Relaxed structures from a DFT study of an O vacancy near the interface of Al2O3 on Al0.25Ga0.75N(0001)

They can include metastable forms and reference structures, such as a clean host or a free molecule. Learned potentials proposed many of the starting structures, and made any amorphous part.

A reaction's end (Al71Ga56H5N75O78, charge +1), relaxed in r2SCAN:
285
Lattice="11.4785 0 0 -0.4415 11.47 0 -0.3357 -0.4538 23.5157" pbc="T T T"
N 5.566 3.175 0.033
N 3.476 0.895 0.067
N 2.523 3.987 0.11
N 10.941 4.783 0.107
N 7.845 5.494 0.065
N 0.79 10.079 0.073
N 0.341 1.68 0.214
N 8.711 2.392 0.166
N 4.709 6.286 0.193
N 6.918 8.599 0.168
N 1.732 7.074 0.272
N 10.038 7.836 0.322
N 3.948 9.321 0.28
N 9.1 10.915 0.324
N 6.539 0.166 0.355
Ga 7.346 3.721 0.701
Al 5.168 1.463 0.754
Ga 2.154 2.188 0.763
Ga 10.463 3.004 0.763
Ga 4.309 4.464 0.77
Ga 1.211 5.245 0.802
Ga 9.571 5.995 0.815
Ga 6.538 6.764 0.778
Ga 2.547 10.617 0.786
Ga 10.943 11.334 0.815
Al 8.294 0.719 0.919
Al 3.48 7.554 0.86
Ga 0.346 8.338 0.86
Ga 8.666 9.084 0.902
Al 5.672 9.828 0.885
N 5.164 1.39 2.682
N 2.14 2.168 2.718
N 10.504 2.967 2.711
N 7.385 3.723 2.688
N 4.305 4.485 2.723
N 6.514 6.797 2.729
N 3.388 7.551 2.736
N 2.543 10.662 2.732
N 8.238 0.679 2.782
N 1.23 5.298 2.751
N 9.604 6.008 2.763
N 0.385 8.298 2.795
N 8.716 9.085 2.814
N 5.654 9.888 2.758
N 10.939 11.365 2.753
Al 3.433 0.928 3.347
Ga 5.628 3.193 3.33
Al 6.497 0.18 3.354
Ga 0.35 1.693 3.366
Ga 8.726 2.476 3.367
Ga 2.537 3.976 3.354
Ga 10.942 4.742 3.386
Ga 7.823 5.5 3.36
Ga 4.746 6.277 3.357
Al 1.672 7.036 3.38
Ga 10.06 7.8 3.387
Ga 6.947 8.573 3.414
Ga 3.861 9.355 3.358
Ga 0.796 10.107 3.403
Ga 9.158 10.882 3.406
N 6.511 0.174 5.247
N 3.395 0.892 5.257
N 0.301 1.717 5.317
N 8.773 2.475 5.318
N 5.635 3.212 5.281
N 2.534 3.974 5.3
N 10.919 4.701 5.341
N 7.802 5.54 5.309
N 4.787 6.309 5.309
N 1.656 7.029 5.274
N 10.026 7.833 5.332
N 3.83 9.38 5.302
N 0.816 10.12 5.344
N 6.981 8.556 5.358
N 9.164 10.832 5.35
Ga 8.277 0.676 5.927
Ga 5.166 1.427 5.904
Ga 2.088 2.188 5.947
Ga 7.405 3.731 5.921
Ga 4.31 4.503 5.894
Ga 9.597 6.021 5.92
Al 6.521 6.8 5.911
Ga 3.419 7.574 5.918
Ga 0.338 8.32 5.938
Al 8.727 9.079 5.933
Ga 5.624 9.862 5.917
Al 2.542 10.627 5.925
Ga 11.381 -0.088 5.964
Al 10.494 2.955 5.952
Ga 1.212 5.251 5.954
N 4.26 4.492 7.831
N 6.525 6.8 7.795
N 8.747 9.092 7.825
N 2.56 10.603 7.821
N -0.065 -0.055 7.917
N 8.278 0.702 7.881
N 5.152 1.445 7.85
N 2.049 2.226 7.923
N 10.487 2.901 7.859
N 7.43 3.696 7.871
N 1.241 5.222 7.927
N 9.609 6.009 7.86
N 3.423 7.617 7.869
N 0.34 8.31 7.884
N 5.577 9.87 7.862
Ga 5.619 3.235 8.439
Ga 4.75 6.294 8.413
Ga 6.956 8.611 8.432
Ga 6.494 0.19 8.492
Ga 3.389 0.918 8.501
Al 0.321 1.685 8.536
Al 8.738 2.444 8.462
Al 2.563 3.969 8.477
Ga 10.896 4.716 8.502
Ga 7.834 5.519 8.466
Ga 1.669 7.048 8.506
Ga 10.05 7.788 8.504
Al 3.846 9.373 8.466
Ga 0.802 10.09 8.529
Ga 9.186 10.88 8.493
N 8.761 2.46 10.347
N 4.759 6.274 10.332
N 6.45 0.203 10.45
N 5.594 3.273 10.376
N 2.641 3.982 10.389
N 7.806 5.532 10.415
N 6.932 8.688 10.364
N 3.845 9.411 10.363
N 9.204 10.88 10.436
N 3.363 0.889 10.47
N 0.291 1.681 10.485
N 10.862 4.693 10.472
N 1.681 7.024 10.483
N 10.055 7.756 10.451
N 0.846 10.044 10.492
Ga 7.396 3.714 10.914
Ga 1.218 5.196 10.887
Ga 6.496 6.858 10.945
Ga 5.118 1.514 11.016
Ga 2.077 2.224 11.036
Al 10.442 2.927 11.032
Al 4.371 4.56 10.987
Ga 3.483 7.593 10.962
Ga 8.739 9.105 10.985
Al 5.593 9.903 10.959
Ga 8.267 0.675 11.058
Ga 0.331 8.259 11.138
Al 2.545 10.601 11.1
Ga -0.07 -0.187 11.163
Ga 9.532 6.008 11.171
H 8.284 0.657 12.589
O 1.111 4.978 12.722
O 6.591 7.321 12.718
O 5.359 9.891 12.7
O 4.734 2.031 12.839
O 7.328 3.386 12.755
O 4.713 4.757 12.757
O 3.858 7.466 12.767
O 9.051 8.963 12.811
O 10.39 2.977 12.861
O 2.594 10.811 12.902
O 1.871 2.416 12.959
O 8.997 6.114 13.011
O 0.22 7.883 13.045
O -0.247 10.709 12.96
Al 8.146 7.651 13.543
Al 5.684 3.395 13.624
Al 0.517 3.51 13.624
Al 8.752 2.875 13.746
Al 5.319 8.271 13.658
Al 3.964 6.03 13.8
Al 0.812 6.372 13.772
Al 4.187 10.717 13.776
Al 10.559 9.205 13.918
Al 3.315 2.174 13.96
Al 1.119 11.181 14.163
O 8.646 1.289 14.584
O -0.391 5.447 14.652
O 2.379 6.149 14.655
O 6.946 8.553 14.749
O 5.51 0.402 14.786
Al 9.311 5.725 14.8
O 4.226 9.281 14.791
O 0.37 0.849 14.948
O 4.134 3.518 14.861
O 5.079 6.77 14.918
O 3.042 0.747 15.009
O 9.549 7.624 15.005
O 6.673 2.918 15.092
O 9.032 3.963 15.066
O 0.736 9.681 15.116
O 9.46 10.198 15.092
Al 10.119 0.454 15.201
Al 7.015 1.085 15.409
O 0.82 3.386 15.362
O 7.506 5.844 15.539
Al 7.995 9.541 15.824
Al 6.494 7.23 15.999
Al 7.494 4.132 16.19
Al 4.458 0.781 16.302
Al -0.146 4.753 16.328
Al 2.328 6.31 16.424
O 7.259 11.015 16.39
Al 0.5 1.936 16.453
Al 4.007 8.962 16.452
Al 4.344 3.847 16.599
O 10.26 1.281 16.729
O 2.493 8.067 16.698
Al 0.971 9.086 16.738
O 9.719 5.72 16.859
Al 9.616 7.502 16.924
O 6.116 1.318 17.019
O 0.738 6.1 16.969
O 7.955 8.195 17.002
O 3.821 2.265 17.205
O 5.925 4.407 17.249
O 5.284 7.941 17.209
O 3.914 10.622 17.155
O 3.273 5.109 17.306
O 10.797 8.8 17.325
O -0.223 3.399 17.528
O 8.481 3.69 17.678
O 1.433 1.222 17.777
Al 7.166 0.306 17.91
Al 9.611 2.369 17.937
O 1.585 9.773 18.323
Al 9.078 5.237 18.559
O 8.49 1.094 18.67
Al 1.527 -0.08 18.884
Al 3.417 2.251 18.932
O 9.736 7.164 18.908
Al 5.065 7.575 18.932
Al 4.035 10.54 18.944
Al 10.284 9.159 19.04
O 5.858 10.699 19.048
Al 5.918 4.547 19.062
O 2.135 3.535 19.203
Al 2.923 5.208 19.233
O 8.708 10.044 19.201
Al 0.286 3.355 19.306
O 4.657 5.907 19.319
O 3.753 8.76 19.265
O 3.354 0.443 19.387
O 1.716 6.561 19.396
O -0.548 10.887 19.376
O 10.589 2.033 19.451
O 10.644 4.837 19.482
Al 1.953 8.367 19.527
Al 9.873 0.382 19.584
O 4.881 3.153 19.583
O 7.541 5.133 19.586
Al -0.168 6.558 19.698
Al 7.114 9.602 19.666
O 6.499 8.012 19.784
O 0.16 8.409 19.988
O 0.538 3.521 21.195
O 3.058 5 21.162
O 9.297 0.523 21.3
O 6.668 1.832 21.283
O 2.099 8.697 21.325
O 4.047 10.575 21.299
O 3.372 2.16 21.363
O 5.813 4.645 21.435
H 4.909 11.009 21.405
Al 5.246 2.815 21.478
O 8.906 3.729 21.464
Al 7.597 5.049 21.529
O 10.812 6.261 21.459
O 7.185 9.711 21.456
Al 2.92 0.387 21.65
O 8.017 6.847 21.601
O 4.828 7.541 21.582
O 9.992 9.184 21.596
Al 0.482 9.575 21.639
Al 2.221 3.537 21.744
Al 10.576 4.437 21.708
Al 6.633 7.995 21.738
Al 8.31 2.001 21.789
Al 4.478 5.779 21.843
Al 9.635 7.446 22.012
Al 3.693 8.863 21.965
Al 8.725 10.386 22.021
H 0.006 1.206 22.708
H 1.349 6.631 22.767
H 6.363 -0.266 22.864

A reaction's end (Al71Ga56H5N75O78, charge +1), relaxed in HSE06:
285
Lattice="11.4785 0 0 -0.4415 11.47 0 -0.3357 -0.4538 23.5157" pbc="T T T"
N 3.513 0.893 0.028
N 5.593 3.181 0.036
N 2.552 3.988 0.102
N 10.974 4.781 0.131
N 7.869 5.489 0.076
N 0.808 10.066 0.08
N 0.374 1.672 0.213
N 8.749 2.394 0.174
N 4.725 6.296 0.193
N 6.934 8.598 0.172
N 3.962 9.337 0.239
N 6.552 0.166 0.32
N 1.75 7.074 0.28
N 10.052 7.829 0.335
N 9.129 10.914 0.328
Al 5.2 1.46 0.748
Ga 2.191 2.183 0.741
Ga 7.376 3.717 0.705
Ga 10.496 2.998 0.78
Ga 4.334 4.473 0.768
Ga 1.244 5.245 0.814
Ga 9.59 5.987 0.829
Ga 6.556 6.765 0.776
Al 3.502 7.575 0.844
Ga 2.577 10.616 0.766
Ga 10.964 11.331 0.823
Al 8.301 0.713 0.894
Ga 0.36 8.327 0.879
Ga 8.677 9.085 0.903
Al 5.681 9.837 0.863
N 5.179 1.394 2.675
N 2.161 2.167 2.702
N 10.524 2.965 2.721
N 7.403 3.722 2.69
N 4.322 4.489 2.719
N 6.529 6.796 2.728
N 3.405 7.559 2.727
N 5.666 9.888 2.744
N 2.557 10.666 2.716
N 8.249 0.677 2.766
N 1.251 5.296 2.759
N 9.62 6.006 2.773
N 0.399 8.298 2.805
N 8.73 9.084 2.815
N 10.956 11.365 2.756
Al 6.509 0.178 3.343
Al 3.449 0.928 3.341
Ga 5.644 3.195 3.328
Ga 3.875 9.362 3.35
Ga 0.372 1.692 3.365
Ga 8.74 2.471 3.363
Ga 2.559 3.973 3.354
Ga 10.959 4.742 3.393
Ga 7.835 5.501 3.363
Ga 4.76 6.283 3.352
Al 1.692 7.038 3.382
Ga 10.071 7.8 3.393
Ga 6.957 8.574 3.407
Ga 0.816 10.11 3.403
Ga 9.168 10.882 3.4
N 6.521 0.175 5.238
N 3.406 0.893 5.252
N 0.315 1.718 5.315
N 8.782 2.474 5.315
N 5.645 3.213 5.279
N 2.547 3.972 5.299
N 10.93 4.703 5.345
N 7.81 5.541 5.312
N 4.796 6.311 5.306
N 1.669 7.029 5.275
N 10.036 7.834 5.336
N 3.841 9.382 5.295
N 0.829 10.121 5.342
N 9.174 10.834 5.346
N 6.988 8.557 5.353
Ga 8.286 0.676 5.923
Ga 5.178 1.427 5.9
Ga 2.099 2.189 5.948
Al 10.504 2.954 5.948
Ga 7.414 3.732 5.921
Ga 4.321 4.505 5.895
Ga 9.603 6.022 5.923
Al 6.529 6.802 5.913
Ga 3.431 7.578 5.919
Ga 0.35 8.321 5.937
Al 8.734 9.08 5.932
Ga 5.633 9.864 5.913
Al 2.554 10.627 5.922
Ga -0.087 -0.086 5.961
Ga 1.225 5.25 5.954
N 5.159 1.446 7.847
N 4.266 4.495 7.833
N 6.526 6.804 7.8
N 8.747 9.093 7.824
N 2.568 10.603 7.818
N -0.058 -0.055 7.913
N 8.28 0.703 7.876
N 2.057 2.225 7.922
N 10.493 2.902 7.857
N 7.431 3.701 7.871
N 1.246 5.223 7.927
N 9.611 6.01 7.861
N 3.43 7.618 7.871
N 0.346 8.31 7.882
N 5.581 9.873 7.856
Ga 5.621 3.235 8.441
Ga 4.753 6.294 8.422
Ga 6.955 8.616 8.437
Ga 6.497 0.188 8.494
Ga 3.397 0.916 8.499
Al 0.326 1.686 8.533
Al 8.74 2.446 8.454
Al 2.568 3.97 8.478
Ga 10.899 4.717 8.499
Ga 7.836 5.523 8.469
Ga 1.675 7.049 8.508
Ga 10.054 7.791 8.5
Al 3.855 9.375 8.467
Ga 0.81 10.09 8.524
Ga 9.191 10.883 8.484
N 8.757 2.467 10.337
N 4.756 6.273 10.346
N 5.59 3.272 10.379
N 2.639 3.982 10.391
N 7.798 5.54 10.418
N 10.053 7.761 10.446
N 6.925 8.698 10.371
N 3.847 9.411 10.364
N 9.208 10.88 10.424
N 6.452 0.202 10.451
N 3.37 0.887 10.467
N 0.294 1.681 10.485
N 10.856 4.699 10.466
N 1.682 7.022 10.484
N 0.851 10.041 10.483
Ga 7.391 3.718 10.913
Ga 1.213 5.194 10.886
Ga 8.274 0.679 11.043
Ga 5.124 1.509 11.018
Ga 2.085 2.219 11.03
Al 10.437 2.93 11.019
Al 4.367 4.557 10.997
Ga 6.491 6.87 10.958
Ga 3.482 7.597 10.968
Ga 8.737 9.109 10.98
Al 5.583 9.911 10.989
Ga 0.331 8.259 11.136
Al 2.547 10.601 11.1
Ga -0.069 -0.193 11.15
Ga 9.524 6.017 11.17
H 8.306 0.667 12.577
O 1.084 4.96 12.719
O 6.564 7.36 12.726
O 5.305 9.928 12.732
O 4.751 2.003 12.847
O 10.383 2.975 12.847
O 7.315 3.389 12.751
O 4.694 4.743 12.783
O 3.852 7.496 12.777
O 9.04 8.965 12.804
O -0.253 10.678 12.939
O 2.57 10.808 12.901
O 1.904 2.399 12.957
O 8.97 6.136 13.008
O 0.216 7.868 13.034
Al 8.122 7.671 13.545
Al 5.679 3.375 13.639
Al 0.529 3.466 13.585
Al 8.738 2.891 13.743
Al 5.295 8.316 13.692
Al 3.979 6.058 13.792
Al 0.812 6.361 13.766
Al 4.139 10.758 13.84
Al 10.546 9.193 13.909
Al 3.337 2.119 13.974
Al 1.099 11.152 14.147
O 8.63 1.296 14.556
O 2.392 6.133 14.635
O -0.409 5.509 14.664
O 5.511 0.417 14.847
Al 9.299 5.752 14.792
O 6.937 8.576 14.758
O 0.353 0.869 14.867
O 4.148 3.44 14.901
O 5.078 6.795 14.922
O 4.227 9.33 14.874
O 3.073 0.677 15.008
O 9.517 7.649 15.006
O 6.693 2.932 15.095
O 9.026 3.991 15.052
O 0.708 9.656 15.104
O 9.458 10.213 15.073
Al 10.108 0.466 15.153
O 0.789 3.413 15.321
Al 7.026 1.1 15.43
O 7.503 5.867 15.571
Al 8.003 9.555 15.819
Al 6.485 7.257 16.005
Al 7.506 4.146 16.194
Al -0.143 4.786 16.312
Al 4.489 0.765 16.386
Al 0.474 1.96 16.371
Al 2.365 6.305 16.403
O 7.283 11.033 16.394
Al 4.356 3.803 16.632
Al 4.015 9.029 16.555
O 10.249 1.329 16.659
O 2.524 8.06 16.683
Al 0.966 9.007 16.702
O 9.726 5.734 16.867
O 0.765 6.13 16.935
Al 9.593 7.51 16.928
O 7.953 8.227 17.013
O 6.161 1.342 17.05
O 5.294 7.953 17.231
O 3.842 2.234 17.297
O 5.934 4.39 17.261
O 3.278 5.087 17.307
O 10.787 8.797 17.314
O 3.932 10.664 17.336
O -0.191 3.418 17.512
O 1.422 1.154 17.581
O 8.507 3.692 17.675
Al 7.204 0.309 17.926
Al 9.644 2.372 17.921
O 1.553 9.712 18.285
Al 9.093 5.233 18.558
Al 1.539 -0.101 18.685
O 8.556 1.081 18.663
O 9.744 7.167 18.912
Al 3.457 2.273 19.034
Al 5.085 7.583 18.95
Al 10.329 9.169 19.026
Al 5.942 4.558 19.064
O 5.93 10.712 19.08
O 2.151 3.528 19.223
Al 2.939 5.215 19.226
O 8.779 10.056 19.241
Al 4.095 10.553 19.213
Al 0.301 3.384 19.295
O 4.675 5.91 19.311
O 3.748 8.731 19.274
O 10.651 2.029 19.422
O 1.708 6.549 19.387
O -0.455 10.906 19.426
O 3.178 0.46 19.486
O 10.663 4.845 19.47
Al 1.96 8.348 19.514
Al 9.932 0.389 19.595
O 4.919 3.175 19.616
O 7.564 5.125 19.592
Al -0.173 6.553 19.696
Al 7.169 9.612 19.689
O 6.518 8.032 19.795
O 0.16 8.398 20
O 0.561 3.535 21.197
O 3.077 5.018 21.155
O 3.986 10.568 21.165
O 9.359 0.535 21.313
O 6.758 1.969 21.267
O 3.422 2.184 21.347
O 2.072 8.669 21.324
H 1.615 -0.375 21.412
Al 5.313 2.872 21.504
O 8.963 3.754 21.481
O 5.829 4.693 21.454
Al 7.62 5.044 21.538
O 10.822 6.265 21.464
O 7.265 9.683 21.468
Al 3.22 0.384 21.615
O 8.018 6.839 21.609
O 4.832 7.57 21.577
O 10.029 9.161 21.636
Al 2.249 3.555 21.738
Al 10.614 4.448 21.742
Al 6.64 8.005 21.742
Al 0.441 9.392 21.684
Al 8.374 2.028 21.802
Al 4.487 5.817 21.843
Al 3.699 8.941 21.897
Al 9.624 7.424 22.029
Al 8.766 10.392 22.029
H 0.006 1.212 22.711
H 6.259 -0.293 22.812
H 1.37 6.628 22.778

A reaction's end (Al71Ga56H5N75O78, charge +1), relaxed in HSE06:
285
Lattice="11.4785 0 0 -0.4415 11.47 0 -0.3357 -0.4538 23.5157" pbc="T T T"
N 3.482 0.894 0.012
N 5.578 3.184 0.038
N 2.532 3.998 0.11
N 10.959 4.791 0.138
N 7.851 5.493 0.078
N 0.799 10.092 0.078
N 0.354 1.683 0.218
N 8.728 2.401 0.184
N 4.711 6.295 0.2
N 6.92 8.593 0.193
N 6.535 0.168 0.323
N 1.736 7.083 0.284
N 10.043 7.835 0.339
N 3.945 9.338 0.25
N 9.113 10.918 0.349
Al 5.174 1.461 0.732
Ga 2.175 2.185 0.737
Ga 7.351 3.724 0.711
Ga 10.481 3.005 0.781
Ga 4.318 4.472 0.77
Ga 1.232 5.257 0.818
Ga 9.574 5.997 0.831
Ga 6.539 6.763 0.787
Ga 2.563 10.627 0.767
Ga 10.955 11.341 0.827
Al 8.281 0.717 0.901
Al 3.488 7.578 0.851
Ga 0.356 8.349 0.868
Ga 8.667 9.086 0.915
Al 5.664 9.839 0.868
N 5.167 1.397 2.671
N 2.151 2.172 2.705
N 10.514 2.971 2.724
N 7.392 3.728 2.697
N 4.312 4.492 2.724
N 6.519 6.799 2.738
N 3.397 7.564 2.735
N 2.549 10.672 2.722
N 8.237 0.683 2.773
N 1.24 5.303 2.764
N 9.61 6.012 2.776
N 0.391 8.307 2.803
N 8.722 9.088 2.825
N 5.656 9.892 2.75
N 10.945 11.372 2.763
Al 6.497 0.184 3.345
Al 3.44 0.933 3.341
Ga 5.632 3.196 3.326
Ga 0.364 1.698 3.367
Ga 8.731 2.476 3.365
Ga 2.549 3.977 3.353
Ga 10.95 4.748 3.393
Ga 7.827 5.505 3.367
Ga 4.749 6.286 3.356
Al 1.682 7.046 3.382
Ga 10.066 7.806 3.394
Ga 6.948 8.579 3.412
Ga 3.865 9.368 3.352
Ga 0.808 10.117 3.405
Ga 9.16 10.889 3.403
N 6.517 0.18 5.243
N 3.403 0.899 5.256
N 0.312 1.722 5.32
N 8.78 2.478 5.319
N 5.641 3.215 5.281
N 2.543 3.977 5.301
N 10.927 4.708 5.347
N 7.808 5.545 5.316
N 4.792 6.316 5.311
N 1.665 7.036 5.278
N 10.034 7.839 5.34
N 3.838 9.388 5.3
N 0.825 10.128 5.347
N 6.985 8.564 5.36
N 9.17 10.84 5.352
Ga 8.282 0.681 5.926
Ga 5.174 1.431 5.903
Ga 2.097 2.193 5.947
Al 10.502 2.959 5.948
Ga 7.411 3.735 5.919
Ga 4.318 4.508 5.893
Ga 9.602 6.027 5.923
Al 6.527 6.807 5.911
Ga 3.428 7.584 5.918
Ga 0.348 8.328 5.938
Al 8.732 9.086 5.933
Ga 5.629 9.87 5.916
Al 2.551 10.633 5.925
Ga 11.388 -0.081 5.964
Ga 1.223 5.255 5.952
N 4.27 4.498 7.833
N 6.53 6.809 7.798
N 8.751 9.101 7.829
N 2.569 10.609 7.825
N -0.057 -0.05 7.921
N 8.283 0.708 7.884
N 5.161 1.448 7.854
N 2.06 2.229 7.924
N 10.497 2.906 7.858
N 7.435 3.703 7.87
N 1.251 5.229 7.927
N 9.616 6.014 7.863
N 3.432 7.625 7.871
N 0.35 8.317 7.887
N 5.584 9.879 7.864
Ga 5.626 3.238 8.438
Ga 4.756 6.3 8.413
Ga 6.959 8.62 8.434
Ga 6.502 0.195 8.501
Ga 3.398 0.923 8.505
Al 0.33 1.692 8.535
Al 8.746 2.452 8.454
Al 2.572 3.973 8.475
Ga 10.906 4.72 8.496
Ga 7.838 5.525 8.46
Ga 1.679 7.055 8.505
Ga 10.058 7.796 8.498
Al 3.856 9.381 8.469
Ga 0.812 10.097 8.53
Ga 9.193 10.89 8.494
N 8.773 2.476 10.338
N 4.766 6.281 10.335
N 5.602 3.274 10.376
N 2.65 3.985 10.388
N 7.807 5.54 10.409
N 10.062 7.765 10.447
N 6.937 8.698 10.37
N 3.854 9.417 10.37
N 9.213 10.889 10.443
N 6.464 0.208 10.467
N 3.373 0.893 10.476
N 0.304 1.686 10.488
N 10.872 4.701 10.467
N 1.692 7.029 10.483
N 0.855 10.048 10.498
Ga 7.402 3.721 10.909
Ga 1.229 5.2 10.882
Ga 6.501 6.868 10.949
Ga 5.127 1.517 11.022
Ga 2.089 2.23 11.044
Al 10.455 2.936 11.025
Al 4.38 4.564 10.981
Ga 3.493 7.599 10.967
Ga 8.746 9.111 10.982
Al 5.596 9.909 10.981
Ga 8.284 0.695 11.05
Ga 9.536 6.013 11.148
Ga 0.341 8.26 11.132
Al 2.556 10.607 11.108
Ga -0.059 -0.179 11.16
H 8.334 0.747 12.594
O 7.335 3.377 12.749
O 1.126 4.979 12.716
O 6.591 7.342 12.72
O 5.34 9.9 12.726
O 4.749 2.021 12.848
O 4.722 4.757 12.754
O 3.868 7.479 12.775
O 9.062 8.964 12.81
O 10.405 2.973 12.857
O 2.599 10.811 12.916
O 1.894 2.418 12.972
O 8.991 6.113 12.984
O 0.231 7.881 13.045
O -0.239 10.719 12.967
Al 8.15 7.651 13.536
Al 5.691 3.39 13.62
Al 0.53 3.518 13.624
Al 8.759 2.852 13.731
Al 5.316 8.283 13.684
Al 3.981 6.035 13.792
Al 0.824 6.368 13.771
Al 4.18 10.723 13.823
Al 10.575 9.208 13.901
Al 3.338 2.159 13.976
Al 1.136 11.174 14.166
O 8.687 1.3 14.646
O -0.385 5.416 14.624
O 2.395 6.157 14.643
Al 9.315 5.701 14.747
O 5.519 0.405 14.824
O 6.959 8.55 14.753
O 4.152 3.519 14.859
O 5.094 6.768 14.913
O 4.248 9.302 14.865
O 3.065 0.726 15.025
O 0.398 0.852 14.964
O 9.031 3.956 15.041
O 9.556 7.593 14.968
O 6.688 2.918 15.084
O 0.74 9.684 15.122
O 9.475 10.189 15.093
Al 10.157 0.439 15.213
Al 7.025 1.096 15.428
O 0.832 3.378 15.365
O 7.527 5.851 15.543
Al 7.998 9.545 15.814
Al 6.494 7.229 15.996
Al 7.508 4.132 16.18
Al -0.136 4.742 16.316
Al 4.486 0.765 16.363
Al 2.353 6.324 16.413
O 7.269 11.012 16.395
Al 0.57 1.935 16.467
Al 4.367 3.859 16.594
Al 4.029 9.021 16.551
O 2.514 8.081 16.709
Al 0.99 9.075 16.737
O 10.359 1.15 16.815
Al 9.622 7.461 16.83
O 9.736 5.691 16.852
O 0.755 6.095 16.917
O 6.147 1.337 17.033
O 8.002 8.211 16.994
O 3.844 2.281 17.198
O 5.947 4.419 17.243
O 5.313 7.944 17.223
O 3.287 5.117 17.299
O 10.803 8.738 17.267
O 3.957 10.656 17.305
O -0.225 3.364 17.515
O 8.506 3.659 17.654
O 1.494 1.252 17.822
H 11.06 -0.096 17.937
Al 7.155 0.283 17.912
Al 9.64 2.346 17.924
O 1.565 9.786 18.324
Al 9.086 5.208 18.546
O 8.495 1.076 18.641
O -0.661 11.002 18.838
Al 3.411 2.296 18.913
O 9.725 7.156 18.896
Al 5.073 7.587 18.949
Al 10.194 9.011 18.945
Al 1.626 -0.059 18.95
Al 5.919 4.565 19.06
O 5.921 10.704 19.09
O 2.126 3.566 19.202
Al 2.924 5.233 19.236
Al 4.1 10.557 19.212
Al 0.283 3.362 19.318
O 4.66 5.921 19.309
O 3.738 8.732 19.259
O 8.748 10.024 19.328
O 3.374 0.523 19.438
O 10.661 4.846 19.443
O 1.684 6.576 19.377
O 10.577 2.031 19.472
Al 1.935 8.381 19.525
Al 9.794 0.411 19.629
O 4.866 3.196 19.572
O 7.558 5.116 19.575
Al -0.174 6.556 19.694
Al 7.122 9.611 19.748
O 6.501 8.025 19.809
O 0.107 8.46 19.939
O 6.736 1.995 21.248
O 0.546 3.541 21.199
O 3.053 5.031 21.159
O 3.945 10.545 21.168
O 9.304 0.525 21.335
O 2.034 8.611 21.34
O 3.412 2.203 21.381
O 5.808 4.694 21.435
O 10.807 6.269 21.449
Al 5.263 2.865 21.476
O 8.95 3.765 21.486
Al 7.601 5.048 21.536
O 7.22 9.683 21.514
Al 3.14 0.382 21.559
O 8.011 6.844 21.612
O 4.813 7.569 21.591
O 10.012 9.173 21.645
Al 0.46 9.524 21.647
Al 2.239 3.555 21.746
Al 8.338 2.05 21.823
Al 10.602 4.455 21.757
Al 4.468 5.817 21.849
Al 6.617 7.993 21.772
Al 3.66 8.932 21.906
Al 9.624 7.439 22.033
Al 8.742 10.373 22.056
H 0.012 1.202 22.714
H 6.24 -0.303 22.816
H 1.366 6.65 22.782
